Simulation summary

When tetragonal TiCu₂Pt (space group P4/mmm, #123) is calculated with GGA-PBEsol, the mass density is 11.43 g/cm³, the average nearest-neighbor distance is 2.607 Å, the unit cell dimension a is 3.687 Å, the c-axis length is 3.956 Å and the average Cu-site bond length (12 nearest neighbors) is 2.671 Å.

When monoclinic MgSnSb₂O₈ (space group C2/m, #12) is calculated with HSE, the mass density is 5.200 g/cm³, the average nearest-neighbor distance is 1.892 Å, the unit cell dimension a is 8.807 Å, the b is 5.705 Å, the c-axis length is 6.543 Å and the angle between the a and c axes of the conventional cell is 91.32 deg.